[DFT-r2SCAN] orthorhombic Mg3Hf5 (#25): Re(ε) at 633 nm = -5.2, absorptive part ε2 of the complex permittivity for 633 nm light = 25
[DFT-r2SCAN] orthorhombic Hf2TaRh5 (#55): Re(ε) at 633 nm = 5.9, absorptive part ε2 of the complex permittivity for 633 nm light = 23
[DFT-r2SCAN] orthorhombic Mg2Pd3Hg (#65): Re(ε) at 633 nm = -8.7, absorptive part ε2 of the complex permittivity for 633 nm light = 10
[DFT-r2SCAN] tetragonal BaCaZn (#107): Re(ε) at 633 nm = -8.0, absorptive part ε2 of the complex permittivity for 633 nm light = 13